{"formula": "Ba2Ca2Sb2O", "sg": "I4/mmm", "xc": "r2SCAN+rVV10", "electron DOS effective mass [m_e]": 0.27, "effective density of states for electrons at room temperature [per cm³]": 3.6e+18, "splitting between the lowest and second-lowest conduction bands [eV]": 0.91, "mh* [m_e]": 0.27, "effective hole mass for density of states calculations [m_e]": 0.77, "effective density of states for holes at room temperature [per cm³]": 1.7e+19}
{"formula": "NaGdIn2Br6", "sg": "C2", "xc": "r2SCAN+rVV10", "electron DOS effective mass [m_e]": 26, "effective density of states for electrons at room temperature [per cm³]": 3.2e+21, "separation between the lowest conduction band and the next one of the same spin [eV]": 0.04, "ΔE from CBM to opposite-spin CBM [eV]": 0.88, "mh* [m_e]": 4.3, "effective hole mass for density of states calculations [m_e]": 4.4}
{"formula": "CoSc2TiO6", "sg": "R3", "xc": "r2SCAN+U", "electron DOS effective mass [m_e]": 15, "effective density of states for electrons at room temperature [per cm³]": 1.5e+21, "separation between the lowest conduction band and the next one of the same spin [eV]": 0.07, "mh* [m_e]": 21, "effective hole mass for density of states calculations [m_e]": 25, "effective density of states for holes at room temperature [per cm³]": 3.1e+21}
{"formula": "Rb2CmF6", "sg": "P-62m", "xc": "DFT (r2SCAN)", "electron DOS effective mass [m_e]": 18, "effective density of states for electrons at room temperature [per cm³]": 1.9e+21, "ΔE from CBM to opposite-spin CBM [eV]": 3.04, "mh* [m_e]": 19, "effective hole mass for density of states calculations [m_e]": 12, "effective density of states for holes at room temperature [per cm³]": 1.1e+21}
{"formula": "Rb2CmTe3O12", "sg": "C2/m", "xc": "DFT (r2SCAN)", "electron DOS effective mass [m_e]": 8.0, "effective density of states for electrons at room temperature [per cm³]": 5.7e+20, "separation between the lowest conduction band and the next one of the same spin [eV]": 1.34, "mh* [m_e]": 17, "effective hole mass for density of states calculations [m_e]": 11, "effective density of states for holes at room temperature [per cm³]": 9.4e+20}
{"formula": "K2NaLiS2", "sg": "Ibam", "xc": "DFT (r2SCAN)", "electron DOS effective mass [m_e]": 0.34, "effective density of states for electrons at room temperature [per cm³]": 5e+18, "splitting between the lowest and second-lowest conduction bands [eV]": 1.08, "mh* [m_e]": 2.4, "effective hole mass for density of states calculations [m_e]": 4.7, "effective density of states for holes at room temperature [per cm³]": 2.5e+20}
{"formula": "U2H2I3Br", "sg": "P3m1", "xc": "r2SCAN+rVV10", "electron DOS effective mass [m_e]": 1.2, "effective density of states for electrons at room temperature [per cm³]": 3.4e+19, "separation between the lowest conduction band and the next one of the same spin [eV]": 0.09, "ΔE from CBM to opposite-spin CBM [eV]": 0.00, "mh* [m_e]": 9.6, "effective hole mass for density of states calculations [m_e]": 6.8}
{"formula": "BaPbGa4O8", "sg": "Imm2", "xc": "DFT (r2SCAN)", "electron DOS effective mass [m_e]": 2.8, "effective density of states for electrons at room temperature [per cm³]": 1.2e+20, "splitting between the lowest and second-lowest conduction bands [eV]": 0.88, "mh* [m_e]": 5.9, "effective hole mass for density of states calculations [m_e]": 7.3, "effective density of states for holes at room temperature [per cm³]": 4.9e+20}
{"formula": "CuTeF6", "sg": "P-1", "xc": "DFT (r2SCAN)", "electron DOS effective mass [m_e]": 3.5, "effective density of states for electrons at room temperature [per cm³]": 1.6e+20, "separation between the lowest conduction band and the next one of the same spin [eV]": 3.05, "mh* [m_e]": 1.3, "effective hole mass for density of states calculations [m_e]": 1.7, "effective density of states for holes at room temperature [per cm³]": 5.5e+19}
{"formula": "Bi4FeS7", "sg": "C2/m", "xc": "DFT (r2SCAN)", "electron DOS effective mass [m_e]": 0.40, "effective density of states for electrons at room temperature [per cm³]": 6.3e+18, "separation between the lowest conduction band and the next one of the same spin [eV]": 0.29, "mh* [m_e]": 28, "effective hole mass for density of states calculations [m_e]": 14, "effective density of states for holes at room temperature [per cm³]": 1.4e+21}
{"formula": "TlSrLaBr6", "sg": "P-31c", "xc": "r2SCAN+rVV10", "electron DOS effective mass [m_e]": 39, "effective density of states for electrons at room temperature [per cm³]": 6.2e+21, "splitting between the lowest and second-lowest conduction bands [eV]": 0.00, "mh* [m_e]": 0.83, "effective hole mass for density of states calculations [m_e]": 0.79, "effective density of states for holes at room temperature [per cm³]": 1.8e+19}
{"formula": "Ba2AmTaO6", "sg": "C2/m", "xc": "DFT (r2SCAN)", "electron DOS effective mass [m_e]": 4.2, "effective density of states for electrons at room temperature [per cm³]": 2.2e+20, "separation between the lowest conduction band and the next one of the same spin [eV]": 1.53, "ΔE from CBM to opposite-spin CBM [eV]": 1.45, "mh* [m_e]": 3.7, "effective hole mass for density of states calculations [m_e]": 4.5}
{"formula": "NaLuRuH6", "sg": "F-43m", "xc": "DFT (r2SCAN)", "electron DOS effective mass [m_e]": 1.4, "effective density of states for electrons at room temperature [per cm³]": 4e+19, "splitting between the lowest and second-lowest conduction bands [eV]": 1.68, "mh* [m_e]": 15, "effective hole mass for density of states calculations [m_e]": 35, "effective density of states for holes at room temperature [per cm³]": 5.3e+21}
{"formula": "Pb5Ga3F19", "sg": "I4cm", "xc": "DFT (r2SCAN)", "electron DOS effective mass [m_e]": 2.1, "effective density of states for electrons at room temperature [per cm³]": 7.6e+19, "splitting between the lowest and second-lowest conduction bands [eV]": 0.03, "mh* [m_e]": 8.6, "effective hole mass for density of states calculations [m_e]": 8.8, "effective density of states for holes at room temperature [per cm³]": 6.6e+20}
{"formula": "NH4PO3", "sg": "P212121", "xc": "r2SCAN+rVV10", "electron DOS effective mass [m_e]": 0.51, "effective density of states for electrons at room temperature [per cm³]": 9.1e+18, "splitting between the lowest and second-lowest conduction bands [eV]": 1.21, "mh* [m_e]": 15, "effective hole mass for density of states calculations [m_e]": 14, "effective density of states for holes at room temperature [per cm³]": 1.4e+21}
{"formula": "Cu3Fe2(SeO3)6", "sg": "P2_1/c", "xc": "r2SCAN+U", "electron DOS effective mass [m_e]": 18, "effective density of states for electrons at room temperature [per cm³]": 1.9e+21, "separation between the lowest conduction band and the next one of the same spin [eV]": 0.00, "mh* [m_e]": 16, "effective hole mass for density of states calculations [m_e]": 11, "effective density of states for holes at room temperature [per cm³]": 8.8e+20}
{"formula": "C10H8CaO11Zn", "sg": "P2/c", "xc": "r2SCAN+rVV10", "electron DOS effective mass [m_e]": 3.6, "effective density of states for electrons at room temperature [per cm³]": 1.7e+20, "splitting between the lowest and second-lowest conduction bands [eV]": 0.12, "mh* [m_e]": 7.9, "effective hole mass for density of states calculations [m_e]": 6.1, "effective density of states for holes at room temperature [per cm³]": 3.7e+20}
{"formula": "Ac2CuSnO6", "sg": "C2/m", "xc": "DFT (r2SCAN)", "electron DOS effective mass [m_e]": 14, "effective density of states for electrons at room temperature [per cm³]": 1.3e+21, "separation between the lowest conduction band and the next one of the same spin [eV]": 1.99, "mh* [m_e]": 1.8, "effective hole mass for density of states calculations [m_e]": 1.9, "effective density of states for holes at room temperature [per cm³]": 6.3e+19}
{"formula": "RbCuGa2Cl8", "sg": "P-3", "xc": "r2SCAN+rVV10", "electron DOS effective mass [m_e]": 0.49, "effective density of states for electrons at room temperature [per cm³]": 8.5e+18, "splitting between the lowest and second-lowest conduction bands [eV]": 0.81, "mh* [m_e]": 33, "effective hole mass for density of states calculations [m_e]": 30, "effective density of states for holes at room temperature [per cm³]": 4.2e+21}
{"formula": "C11H14O4", "sg": "P2_1", "xc": "r2SCAN+rVV10", "electron DOS effective mass [m_e]": 7.6, "effective density of states for electrons at room temperature [per cm³]": 5.2e+20, "splitting between the lowest and second-lowest conduction bands [eV]": 0.00, "mh* [m_e]": 5.7, "effective hole mass for density of states calculations [m_e]": 5.3, "effective density of states for holes at room temperature [per cm³]": 3.1e+20}
{"formula": "CuNiRhF6", "sg": "P4_2nm", "xc": "r2SCAN+U", "electron DOS effective mass [m_e]": 7.9, "effective density of states for electrons at room temperature [per cm³]": 5.6e+20, "separation between the lowest conduction band and the next one of the same spin [eV]": 0.00, "ΔE from CBM to opposite-spin CBM [eV]": 0.57, "mh* [m_e]": 7.3, "effective hole mass for density of states calculations [m_e]": 11}
{"formula": "K2YNb6Cl18", "sg": "R-3", "xc": "DFT (r2SCAN)", "electron DOS effective mass [m_e]": 15, "effective density of states for electrons at room temperature [per cm³]": 1.5e+21, "separation between the lowest conduction band and the next one of the same spin [eV]": 0.00, "ΔE from CBM to opposite-spin CBM [eV]": 0.05, "mh* [m_e]": 38, "effective hole mass for density of states calculations [m_e]": 11}
{"formula": "CdNpF6", "sg": "R-3", "xc": "DFT (r2SCAN)", "electron DOS effective mass [m_e]": 22, "effective density of states for electrons at room temperature [per cm³]": 2.5e+21, "separation between the lowest conduction band and the next one of the same spin [eV]": 0.07, "ΔE from CBM to opposite-spin CBM [eV]": 0.27, "energy separation to the next valence band of the same spin [eV]": 0.00, "absolute energy difference between the majority- and minority-spin VBMs [eV]": 2.73}
{"formula": "BaCoCm2S5", "sg": "I4/mcm", "xc": "DFT (r2SCAN)", "electron DOS effective mass [m_e]": 1.1, "effective density of states for electrons at room temperature [per cm³]": 3e+19, "separation between the lowest conduction band and the next one of the same spin [eV]": 0.48, "mh* [m_e]": 0.88, "effective hole mass for density of states calculations [m_e]": 0.85, "effective density of states for holes at room temperature [per cm³]": 2e+19}
{"formula": "Cs2KTiF6", "sg": "Immm", "xc": "r2SCAN+U", "electron DOS effective mass [m_e]": 9.6, "effective density of states for electrons at room temperature [per cm³]": 7.5e+20, "separation between the lowest conduction band and the next one of the same spin [eV]": 0.00, "ΔE from CBM to opposite-spin CBM [eV]": 0.64, "effective hole mass for density of states calculations [m_e]": 14, "effective density of states for holes at room temperature [per cm³]": 1.4e+21}
{"formula": "Cs2Mg2S3", "sg": "C2/m", "xc": "r2SCAN+rVV10", "electron DOS effective mass [m_e]": 0.34, "effective density of states for electrons at room temperature [per cm³]": 5e+18, "splitting between the lowest and second-lowest conduction bands [eV]": 1.09, "mh* [m_e]": 2.5, "effective hole mass for density of states calculations [m_e]": 4.4, "effective density of states for holes at room temperature [per cm³]": 2.3e+20}
{"formula": "NaInOSe", "sg": "Pmc2_1", "xc": "DFT (r2SCAN)", "electron DOS effective mass [m_e]": 0.27, "effective density of states for electrons at room temperature [per cm³]": 3.5e+18, "splitting between the lowest and second-lowest conduction bands [eV]": 2.03, "mh* [m_e]": 2.1, "effective hole mass for density of states calculations [m_e]": 4.4, "effective density of states for holes at room temperature [per cm³]": 2.3e+20}
{"formula": "Na2RhCuH6", "sg": "P-3m1", "xc": "DFT (r2SCAN)", "electron DOS effective mass [m_e]": 1.1, "effective density of states for electrons at room temperature [per cm³]": 2.9e+19, "splitting between the lowest and second-lowest conduction bands [eV]": 1.32, "mh* [m_e]": 1.1, "effective hole mass for density of states calculations [m_e]": 2.3, "effective density of states for holes at room temperature [per cm³]": 8.8e+19}
{"formula": "Ce2O2BrCl", "sg": "P4mm", "xc": "r2SCAN+U", "electron DOS effective mass [m_e]": 1.1, "effective density of states for electrons at room temperature [per cm³]": 3.1e+19, "separation between the lowest conduction band and the next one of the same spin [eV]": 0.12, "ΔE from CBM to opposite-spin CBM [eV]": 0.51, "mh* [m_e]": 14, "effective hole mass for density of states calculations [m_e]": 7.6}
{"formula": "C4H12Cl4Se2Te", "sg": "P2_1/c", "xc": "r2SCAN+rVV10", "electron DOS effective mass [m_e]": 3.1, "effective density of states for electrons at room temperature [per cm³]": 1.4e+20, "splitting between the lowest and second-lowest conduction bands [eV]": 0.00, "mh* [m_e]": 0.91, "effective hole mass for density of states calculations [m_e]": 1.4, "effective density of states for holes at room temperature [per cm³]": 4.1e+19}
{"formula": "Y4OsBr4", "sg": "C2/c", "xc": "r2SCAN+rVV10", "electron DOS effective mass [m_e]": 7.2, "effective density of states for electrons at room temperature [per cm³]": 4.9e+20, "splitting between the lowest and second-lowest conduction bands [eV]": 0.00, "mh* [m_e]": 2.3, "effective hole mass for density of states calculations [m_e]": 6.0, "effective density of states for holes at room temperature [per cm³]": 3.7e+20}
{"formula": "Rh2Sn3S3", "sg": "R-3", "xc": "DFT (r2SCAN)", "electron DOS effective mass [m_e]": 4.8, "effective density of states for electrons at room temperature [per cm³]": 2.7e+20, "splitting between the lowest and second-lowest conduction bands [eV]": 0.00, "mh* [m_e]": 0.25, "effective hole mass for density of states calculations [m_e]": 0.23, "effective density of states for holes at room temperature [per cm³]": 2.9e+18}